r2SCAN meta-GGA predicts that B3NP2 (Imm2) (uniaxial strain ∥ [001]: +2.4%) has an energy relative to the unstrained cell of 6.804 meV/atom and a uniaxial stress, positive in tension of 9.723 GPa.